r2SCAN gives LaRu2Ga5 (space group Immm, No. 71) a formation energy of -0.47 eV per atom.
r²SCAN+rVV10 gives tetragonal rubidium hexabromotellurate(IV) (space group I4/m, No. 87) a formation energy of -1.19 eV per atom.
r2SCAN predicts that Ca4ZrPd5 (space group P4/mmm, No. 123) has a formation energy of -0.67 eV per atom.
r²SCAN+rVV10 gives C12H9ClN4O6 (space group P21, No. 4) a formation energy of -0.22 eV per atom.
r2SCAN gives CaMg13 (space group Fm-3c, No. 226) a formation energy of 0.03 eV per atom.
r2SCAN predicts that LiPaNpO6 (space group P-31c, No. 163) has a formation energy of -3.20 eV per atom.
r2SCAN gives SrMg5Sn2 (space group Immm) a formation energy of -0.30 eV per atom.
r²SCAN+rVV10 predicts that C4H10N8NiS2 (space group C2/c, No. 15) has a formation energy of -0.22 eV per atom.
r2SCAN gives Sr2Pb2SmCu3O8 (space group P4/mmm) a formation energy of -1.91 eV per atom.
r2SCAN predicts that Rb3Tm(BO3)2 (space group P-3m1) has a formation energy of -2.68 eV per atom.
r2SCAN gives Sc5RuAl2 (space group Pbam) a formation energy of -0.42 eV per atom.
r2SCAN gives Ba2As6O11 (space group P1, No. 1) a formation energy of -1.79 eV per atom.
r²SCAN+rVV10 predicts that KLi2LaI6 (space group R3, No. 146) has a formation energy of -1.55 eV per atom.
r2SCAN gives langbeinite-type Rb2Cd2Be3F12 a formation energy of -3.12 eV per atom.
r2SCAN gives RbK5F6 (space group C2/m, No. 12) a formation energy of -2.92 eV per atom.
r²SCAN+rVV10 gives K2ThBr4Cl2 (space group C2/m) a formation energy of -2.13 eV per atom.
r2SCAN gives Ca2CuZn3 (space group Fmmm, No. 69) a formation energy of -0.23 eV per atom.
r²SCAN+rVV10 predicts that RbCeGaSe4 (space group P21/m, No. 11) has a formation energy of -1.40 eV per atom.
r2SCAN gives V2Rh9Pt (space group P4/mmm, No. 123) a formation energy of -0.29 eV per atom.
r²SCAN+rVV10 gives Sr2NdPaS6 (space group P21/c) a formation energy of -2.23 eV per atom.
r²SCAN+rVV10 predicts that EuRuB (space group P4/nmm) has a formation energy of -0.35 eV per atom.
r2SCAN predicts that La3RuPd (space group P-1, No. 2) has a formation energy of -0.48 eV per atom.
r²SCAN+U gives calcium manganese diphosphate (space group P21/c, No. 14) a formation energy of -2.77 eV per atom.
In the lab, UFeAl (P-62m) shows a formation enthalpy of -0.256 eV/atom (high-temperature calorimetry). r2SCAN gives UFeAl (space group Amm2) a formation energy of -0.11 eV per atom.
r2SCAN predicts that SrAl2S4 (space group I422) has a formation energy of -1.67 eV per atom.
r2SCAN gives La2Zn3Al6 (space group P-62m, No. 189) a formation energy of -0.42 eV per atom.
r²SCAN+rVV10 gives Sn4GeS6 (space group Cc) a formation energy of -0.38 eV per atom.
r2SCAN gives Mg3HfTi2N6 (space group C2/m, No. 12) a formation energy of -1.58 eV per atom.
r2SCAN gives Gd5Sn3 (space group P63/mcm, No. 193) a formation energy of -0.82 eV per atom.
r2SCAN predicts that BaMg2Au2Ga2 (space group R-3m, No. 166) has a formation energy of -0.57 eV per atom.
r2SCAN gives CsRbAuH3 (space group P63/mmc, No. 194) a formation energy of -0.26 eV per atom.
r2SCAN gives Ca3Ni2Ge2 (space group Pbcm) a formation energy of -0.57 eV per atom.